At the transition-state theory on ωB97M-V//PBE0-D3(BJ) level, the gas-phase reaction BMe2(NEt2) → BHMe2 + EtN=CHMe (remark: not checked against measurements) shows a common logarithm of the unimolecular rate coefficient in the high-pressure limit (s⁻¹), 200 °C of -12.6, a common logarithm of the unimolecular rate coefficient in the high-pressure limit (s⁻¹), 300 °C of -8.0 and a common logarithm of the unimolecular rate coefficient in the high-pressure limit (s⁻¹), 400 °C of -4.8.
According to HSE06+rVV10 on r2SCAN+rVV10 geometries, Al single atom on defective free-standing 1H-MoTe2 monolayer with one missing Mo atom (where it lands, in a periodic sheet of 62 atoms) has a HOMO energy relative to the vacuum level on the atom's side of -5.32 eV and a lowest unoccupied level relative to vacuum on the atom side of -4.35 eV.
At the r2SCAN+rVV10//rev-vdW-DF2 level, A15 V3Al (remark: has imaginary modes) shows a harmonic formation enthalpy at 298 K of -0.166 eV atom⁻¹.
According to r2SCAN+rVV10, a surface O atom (bonded to Si, and to Ta of the adsorbate; 0.1 Å above the adsorbate-free surface's top heavy atom) beside the adsorbed product of the step O-H* + Ta(NMe2)5 → O-Ta(NMe2)4* + HNMe2 on hydroxylated α-cristobalite SiO2(101) (single silanols, 4.9 OH/nm²) (coverage 0.61 per nm²) (remark: the product may have lower forms) has a d_O-Si of 1.59 Å and an O–Ta(ads) bond length of 2.02 Å.
At the r²SCAN level, an In atom (bonded to 6 O; 3.93 Å from the defect) at an O vacancy (charge +2; the missing O was bonded to 4 In; nearest metals In at 2.2 Å, In at 2.4 Å, In at 2.4 Å, In at 2.4 Å and Zn at 3.6 Å) in a-InGaZnO (In:Ga:Zn = 5:1:3) (remark: such values missed their lab check, which had only other elements; a learned potential made the glass) shows a C_Q(¹¹⁵In) of 101 MHz and an electric-field-gradient (EFG) asymmetry η of 0.40.
At the PBEsol + Landauer transport level, the O-doped Σ3 (110) twist grain boundary of bcc Mo (interstitial, 2.37 solute atoms per nm²) (remark: the same calculation in r2SCAN missed its lab check on pure metals' clean boundaries; may not be converged) shows a change in specific resistance relative to the clean grain boundary of 0.164 fΩ m², a RA of 0.905 fΩ m², a 1 − T̄ (T̄ = mean electron transmission probability) of 52.0 % and a Landauer conductance divided by cross-sectional area of 0.5745 ×10¹⁵ S/m².
At the scalar-relativistic CCSD(T) level, a pair of neutral As and Pb atoms in vacuum (lowest electronic state found, relative to the separate atoms) (remark: not checked against measurements; lacks spin-orbit coupling, which matters here) shows an interatomic potential at 1.8 Å of 4.526 eV, an interatomic potential at 2 Å of 0.063 eV and an interatomic potential at 2.2 Å of -1.634 eV.
At the rev-vdW-DF2 level, CH2C(CH)CH2* on the N-terminated ε-TaN(10-11) surface shows a shortest adsorbate-to-substrate C–Ta bond distance of 2.15 Å, a maximum C-H bond length within the adsorbate of 1.10 Å and a longest C–C bond in the adsorbed species of 1.46 Å.
According to transition-state theory on PBE0-D3(BJ), the gas-phase reaction SiMe3(NHSiMe3) + H2O → SiMe3(OH) + SiMe3(NH2) (remark: not checked against measurements; the barrier from the reactants' complex may be much higher) has a log10 of the rate per molecule in s⁻¹ at a co-reactant partial pressure of 100 Pa and 200 °C of -10.2, a log10 of the rate per molecule in s⁻¹ at a co-reactant partial pressure of 100 Pa and 300 °C of -8.1 and a log10 of the rate per molecule in s⁻¹ at a co-reactant partial pressure of 100 Pa and 400 °C of -6.7.
At the PBEsol ΔSCF on r2SCAN geometries level, In_Ga in β-gallia (C2/m) (charge 0, on the Ga site with 6 O at 1.94 to 2.07 Å, atom: Ga with 6 O at 1.95 to 2.07 Å, 4.6 Å from the defect) (remark: such values missed their lab check, which had only other elements) shows a Ga 2p core-level shift relative to the same site in the perfect crystal of 0.05 eV and a Ga 2p core-level binding energy shift relative to the average over Ga sites in the perfect crystal of -0.02 eV.
At the ωB97M-V//ωB97X-D3(BJ) level, the gas-phase dissociation Ge(OH)(OtBu)⁻ → Ge(OtBu) + OH⁻ (remark: not checked against measurements) shows a reaction energy for dissociation at 0 K of 2.92 eV.
According to rev-vdW-DF2, isolated In adatom on an unsupported InSe monolayer (remark: depends on the cell's size; not checked against measurements) has a formation energy for q = 0 with μ_In = E(bulk In) of 0.70 eV, a formation energy of the neutral defect under In-rich conditions of 0.70 eV and a formation energy of the neutral defect under Se-rich conditions of 1.58 eV.